Calculated properties

1. clean Ru(0001) surface, surface Ru atom (bonded to 9 Ru, and to Cl and W of the adsorbate; 0.1 Å above the adsorbate-free surface's top heavy atom; one of 2 alike) beside reacted WCl5 (split into Cl3W (on Ru) and 2 × Cl (on Ru)), coverage 0.99 per nm²: PBEsol ΔSCF on r2SCAN+rVV10 geometries (remark: its lab check passed, but had no case like this; other products may be lower) Ru 3d5/2 binding energy (referenced to the Fermi level, calibrated to one measured line) 279.72 eV, Ru 3d5/2 core-level shift with respect to the substrate line -0.27 eV